DFT results

HSE06 on r2SCAN geometries predicts that an O atom (bonded to 3 In and 1 Zn at 1.99 to 2.28 Å) in amorphous indium zinc oxide with an atomic In:Zn ratio of 1:1 (defect-free, quenched sample 5) (remark: such values missed their lab check; a learned potential made the glass) has a nuclear quadrupole coupling constant C_Q of ¹⁷O of -2.07 MHz.

optB88-vdW on rev-vdW-DF2 geometries predicts that an ordered monolayer of the alkyne C14H26 (R-C≡CH → RCC* + ½ H2, R = dodecyl) on clean platinum (111) surface (4.28 molecules per nm², 2 per cell) (remark: this kind of calculation missed its lab check; such changes were mostly too negative; noisy by about 0.05 eV) has a work function change upon coating of -2.45 eV.

r2SCAN with HSE06 band edges predicts that interstitial P (P(i)) in ordered Sc0.125Al0.875N [#8] (an ordered alloy) (remark: a lower state may be missing; the guest may have taken a host atom's site; a further charge may be stable) has a highest stable defect charge state of 5 e.

HSE06 (partly with r2SCAN force constants) + T-matrix and Boltzmann transport predicts that C replacing N (C(N)) in beta-Si3N4 [#176] (2c (on the threefold axis) N site, charge +1, C relaxed off the site, no free-carrier scattering, 1e20 defects/cm³, averaged over directions) (remark: the same calculation in r2SCAN missed its lab check on dopants that give free carriers; the defect's scattering is probably a little low; this method makes the pure crystal's conductivity far too high) has a κ_lat at 300 K with boundary scattering (L = 20 nm) of 20.3 W/(m K), a κ_lat at 300 K with boundary scattering (L = 100 nm) of 45.4 W/(m K) and a κ_lat at 300 K with boundary scattering (L = 1000 nm) of 91.9 W/(m K).